the gas-phase ion-pair formation e⁻ + NbOBr2 → NbBr2⁺ + O⁻ + e⁻ was studied in B2GP-PLYP-D3(BJ)//ωB97X-D3(BJ) (remark: not checked against measurements), where its thermodynamic threshold (T = 0 K) equals 14.00 eV.